crystal, system, method, remark, result
α-cristobalite SiO2(101) surface with 4.9 single silanol groups per nm², "ordered monolayer of the silanetriol C11H27NO3Si (O-H* + R-Si(OH)3 → O-Si(OH)2R* + H2O, R = 11-aminoundecyl), 4.9 molecules per nm², 2 per cell", r2SCAN+rVV10 on rev-vdW-DF2 geometries, not checked against measurements; the silanes aren't cross-linked, energy of reaction per attached molecule starting from the unfunctionalised substrate and the gas (negative if downhill) -1.62 eV
interstitial H in amorphous InGaZnO4, mean over 3 sites with 1 Ga around the site, HSE06, a learned potential made the glass; not checked against measurements; in r2SCAN it would probably ionise first at some sites, "min. hopping barrier (single hop), H moving among metals, charge state -1 0.69 eV"